First-principles data

a-SiO2 with an OH site density of 4.1 sites/nm², reaction O-H* + CoCp2 → O-Co(C5H5)* + CpH (CoCp2 = bis(cyclopentadienyl)cobalt) at a full inhibitor layer of bis(dimethylamino)dimethylsilane (bound by SiMe2(NMe2)2 + H* → SiC4H12N* + C2H7N; 2.1 per nm²), less one molecule per cell,, 1.45 nm² cell, gas at 10 Pa by transition-state theory on r²SCAN+rVV10 (remark: not checked against measurements; one patch of a glass that a learned potential made; the reference layer relaxed to a lower form; the slab has a lower form; with estimated vibrations) -> Arrhenius activation energy for product desorption into the gas phase at 250 °C 0.82 eV, log10(A_des / s⁻¹) for the gaseous product at 250 °C 18.7, decadic logarithm of the rate constant for release of the gaseous product from the surface in s⁻¹ at 250 °C 10.8
a-HfO2 with an OH site density of 6.7 sites/nm², reaction O-H* + RuCpEt(CO)2 → O-RuEt(CO)2* + CpH (RuCpEt(CO)2 = dicarbonyl(cyclopentadienyl)(ethyl)ruthenium), 1.19 nm² cell, gas at 10 Pa by transition-state theory on optB88-vdW//r²SCAN+rVV10 (remark: not checked against measurements; one patch of a glass that a learned potential made) -> Arrhenius activation energy for product desorption into the gas phase at 250 °C 0.58 eV, decadic logarithm of the rate constant for release of the gaseous product from the surface in s⁻¹ at 250 °C 11.7